Calculated properties

formula & symmetry & theory & magnetic moment [μB per atom] \\
\hline
Na$_2$CoTeO$_6$ & R3, #146 & r2SCAN+U & 0.0 \\
thallium hexafluorosilicate & Fm$\bar{3}$m, #225 & r²SCAN & 0.0 \\
tungsten rhenium carbide (W$_5$Re$_2$C$_7$) & P$\bar{6}$m2, #187 & r²SCAN & 0.0 \\
ordered CuGaTe$_{0.0625}$SeS$_{0.9375}$ & P2, #3 & r2SCANh & 0.0 \\